Calculated properties

## the reaction Rh(chd)* → Rh* + chd* on Rh(100), chd: 1,3-cyclohexadiene
optB88-vdW//rev-vdW-DF2 results
remark: this method puts whole depositions too far uphill
reaction energy with each species adsorbed separately: -0.11 eV

## the reaction CH3OH* → CH3O* + H* on Mo(321) precovered with 1.2 PhEt per nm², 1.67 nm² cell, PhEt: ethylbenzene
optB88-vdW//rev-vdW-DF2 results
remark: not checked against measurements
reaction energy with each species adsorbed separately: -1.89 eV

## CH3C(CH)CH2* → CH3C(CH)CH* + H* step on the (101) face of Al/Cu-terminated θ-CuAl2
r2SCAN+rVV10//rev-vdW-DF2 results
remark: not checked against measurements; the surface itself rearranges
reaction energy with each species adsorbed separately: 0.23 eV

## the reaction Al(N(CH3)2)3* + ZrBr4* → Al(N(CH3)2)3Br* + ZrBr3* on Al-terminated D023-ZrAl3(110)
r2SCAN+rVV10//rev-vdW-DF2 results
remark: this method puts whole depositions too far uphill
reaction energy with each species adsorbed separately: 0.93 eV

## 2×1-reconstructed 3C-SiC(001) surface, otherwise fully H-terminated, reaction CH3* + H* → CH2* + H2(g) (elimination from an adsorbed fragment; the group's H leaves with the other site's H) at the two atoms of one dimer (Si-CH3 and Si-H), 1.52 nm² simulation cell
ωB97M-V//r2SCAN+rVV10 results
remark: not checked against measurements; a structure isn't fully relaxed; its electronic state is in doubt
energy of reaction to the separated products: 3.77 eV
desorption energy of the gaseous product: 0.04 eV

## reaction MoH(Cp)* → MoH* + (Cp)* on Mo/Si-terminated tetragonal MoSi2(110)
RPBE//rev-vdW-DF2 results
remark: this method puts whole depositions too far uphill
reaction energy with each species adsorbed separately: 2.56 eV

## the reaction Hf(cyclo[C(CH2)CHCHCHCH])(MeCp)* → Hf(MeCp)* + cyclo[C(CH2)CHCHCHCH]* on Hf/N-terminated HfN(100)
RPBE//rev-vdW-DF2 results
remark: this method puts whole depositions too far uphill; an adsorbate's ring lies on the surface, and has nearly left its metal
reaction energy with each species adsorbed separately: 0.22 eV

## Ge(111) with a monolayer of H (one on each outermost Ge atom), etch step (*Ge)GeF3 + HF(g) + NH3(g) → *GeH + GeF4(g) + NH3(g) (HF breaking the last Ge-Ge back bond, with NH3 as the proton's relay; once the site has reacted with 2 HF), lateral cell size: 1.25 nm²
HSE06-D3(BJ)//r2SCAN+rVV10 results
remark: not checked against measurements; may include the relief of strain in an etched pit
reaction energy ΔE_r (free reactants → free products): 0.24 eV
energy of reaction from infinitely separated reactants to surface-bound products prior to desorption: -0.24 eV
ΔE_des for removal of both gas-phase products: 0.48 eV

## Si2H6(ads) → SiH3SiH2(ads) + H(ads) on Si-terminated tetragonal WSi2(112), CH3-precovered at 4.8 nm⁻², periodic surface cell of 1.24 square nanometres
RPBE//rev-vdW-DF2 results
remark: not checked against measurements; the layer rearranges into a higher form than its reference, and a lower one may exist
reaction energy with each species adsorbed separately: 1.07 eV

## amorphous Si2N2O terminated with 1.7 NH2, 3.4 OH and 3.4 NH groups per nm², etch step (*N)(*O)2Si(NH2) + HF(g) + NH3(g) → (*O)2SiF(NH2) + *NH + NH3(g) (HF breaking the Si-N back bond, with NH3 as the proton's relay), fourfold-coordinated Si, initially 1.63/1.64 Å from its O neighbors and 1.71/1.72 Å from its N neighbors, 1.72 Å bond dissociates, 1.18 nm² simulation cell
rev-vdW-DF2//r2SCAN+rVV10 results
remark: not checked against measurements; its edge-sharing tetrahedra may be unusually reactive; one patch of a glass that a learned potential made; one site of one small amorphous model; the surface is metastable, as it has a lower form
reaction energy ΔE_r (free reactants → free products): -0.45 eV
energy of reaction from infinitely separated reactants to surface-bound products prior to desorption: -1.20 eV
desorption energy of the gas-phase product: 0.74 eV

## the reaction AlH(CH3)2* → AlH(CH3)* + CH3* on Al-terminated γ-TiAl(110) precovered with 3.7 CH3CH(CH3)O per nm², 1.37 nm² cell
rev-vdW-DF2 results
remark: this method puts whole depositions too far uphill; an adsorbed state may be short-lived; the layer rearranges into a higher form than its reference, and a lower one may exist; the search may have missed a lower arrangement of the layer
reaction energy with each species adsorbed separately: -0.64 eV

## LaF3(0001), ligand transfer F* + BCl3 → Cl* + BFCl2, which hands Cl to a top La atom (originally bonded to 9 F; already with 2 Cl in place of as many F), 1.33 nm² cell
rev-vdW-DF2//r2SCAN+rVV10 results
remark: not checked against measurements; other bonds change too
energy of the separated products relative to the most strongly bound state found: 0.97 eV

## reaction Ti(CH3)Cl3* + H* → TiCl3* + CH4* on Si/Ti-terminated C54-TiSi2(131) (axes a < b < c)
optB88-vdW//rev-vdW-DF2 results
remark: this method puts whole depositions too far uphill
reaction energy with each species adsorbed separately: -1.26 eV

## NH3* + I* → NH2* + HI* on Al/Cu-terminated η2-CuAl(001) (b < c < a setting)
optB88-vdW//rev-vdW-DF2 results
remark: not checked against measurements
reaction energy with each species adsorbed separately: 1.34 eV

## H loss from adsorbed HCOOH to give COOH* and H* on Ir(211) after preadsorption of 1.6 C5H5 per nm², periodic surface cell of 1.82 square nanometres
RPBE//rev-vdW-DF2 results
remark: not checked against measurements
reaction energy with each species adsorbed separately: -1.15 eV

## formation of 2 NH2* from N2H4* on Ru(10-15) at a precoverage of 5.9 C2H5 nm⁻², periodic surface cell of 1.35 square nanometres
r2SCAN+rVV10//rev-vdW-DF2 results
remark: not checked against measurements; the layer has a lower arrangement that the search missed; the search may have missed a lower arrangement of the layer
reaction energy with each species adsorbed separately: -2.40 eV

## the reaction Ru(CH3C(O)CHC(CH2)O)(acac)(CO)2* → Ru(acac)(CO)2* + CH3C(O)CHC(CH2)O* on Al/Ru-terminated RuAl(110), acac: acetylacetonate
r2SCAN+rVV10//rev-vdW-DF2 results
remark: this method puts whole depositions too far uphill; the slab's lower magnetic state isn't used
reaction energy with each species adsorbed separately: -0.40 eV

## the reaction Pt(CH2CHCH2)2* + O* → Pt(CH2CHCH2)* + CH2CH(CH2)O* on Pt(111)
optB88-vdW//rev-vdW-DF2 results
remark: this method puts whole depositions too far uphill
reaction energy with each species adsorbed separately: 0.04 eV

## SiF2CH3* → SiFCH3* + F* on Co/Si-terminated CoSi2(110)
optB88-vdW//rev-vdW-DF2 results
remark: not checked against measurements
reaction energy with each species adsorbed separately: 0.27 eV

## glassy SnO2, reaction Sn-O + HCl → Sn-Cl + H-O of one molecule with one Sn-O bond, lowest value found among bonds of this type
rev-vdW-DF2 on r2SCAN+rVV10 geometries results
remark: the same calculation in r2SCAN+rVV10 missed its lab check on reaction energies; a learned potential made the glass; the search is unsure in glasses with a metal; the attacked bond doesn't fully break
energy of reaction from the separated gas molecule and glass, negative when energetically favored: -0.05 eV

## Si(100)-(2×1), with one OH and one H on each dimer, and every OH on the same side of the row, reaction O-H* + O-Ti(NMe2)3* → (O)2Ti(NMe2)2* + HNMe2 (later ligand exchange; following O-H* + Ti(NMe2)4 → O-Ti(NMe2)3* + HNMe2; the grafted Ti is bonded to one O of the surface), 1.18 nm² cell
r2SCAN+rVV10 results
remark: not checked against measurements; may be largely strain
ΔE_rxn (to separated products): 0.00 eV
surface reaction energy before desorption of the gaseous product: -0.50 eV
desorption energy of the gas-phase product: 0.50 eV

## Ta(CH3O)3(NH)_ad + H_ad → Ta(CH3O)2(NH)_ad + CH3OH_ad on TaN(10-11) (ε phase, N-terminated)
r2SCAN+rVV10//rev-vdW-DF2 results
remark: this method puts whole depositions too far uphill
reaction energy with each species adsorbed separately: 0.95 eV

## elementary step SiCl(CH3)3* + * → SiCl(CH3)2* + CH3* on Ni(111)
optB88-vdW//rev-vdW-DF2 results
remark: not checked against measurements
reaction energy with each species adsorbed separately: -0.38 eV

## monoclinic HfO2(-111) bearing 2.3 terminal OH and 2.3 bridging OH per nm² (hydroxylated), reaction O-H* + O-SiH(NMe2)2* → (O)2SiH(NMe2)* + HNMe2 (later ligand exchange; following O-H* + SiH(NMe2)3 → O-SiH(NMe2)2* + HNMe2; the grafted Si is bonded to one O of the surface), computational cell spanning 1.31 nm^2
rev-vdW-DF2//r2SCAN+rVV10 results
remark: not checked against measurements
reaction energy to separated products at the most favourable site found: 0.07 eV